formula	symmetry	method	remark	ΔE_mix vs. I4̄2d SiGe₃ and I4̄2d PbGe₃ [meV per atom]
tetragonal PbSiGe₆	I4̄, no. 82	vdW-DF3-opt1	doubtful: it includes the strain energy of another functional's geometry	24.42